Calculated properties

When La3CoGa (C2/m) is calculated with r²SCAN, the shear elastic modulus is 15.1 GPa, the E is 40.3 GPa, the lateral contraction ratio ν is 0.33, the density ρ is 6.70 g/cc, the bulk modulus is 39.4 GPa and the A^U is 0.99.
We ran r²SCAN on Ca8Pt2Sb (C2/m, No. 12) and found that its shear elastic modulus is 10.9 GPa, its E is 29.6 GPa, its lateral contraction ratio ν is 0.36, its density ρ is 4.11 g/cc, its bulk modulus is 34.0 GPa and its A^U is 6.8.
When Y6Ir5Ag (Immm, No. 71) is calculated with r²SCAN, the shear elastic modulus is 43.9 GPa, the E is 118 GPa, the lateral contraction ratio ν is 0.34, the density ρ is 10.9 g/cc, the bulk modulus is 126 GPa and the A^U is 0.20.
When Co2AuSn4 (R-3m, No. 166) is calculated with r²SCAN, the shear elastic modulus is 48.9 GPa, the E is 128 GPa, the lateral contraction ratio ν is 0.31, the density ρ is 9.70 g/cc, the bulk modulus is 112 GPa and the A^U is 0.30.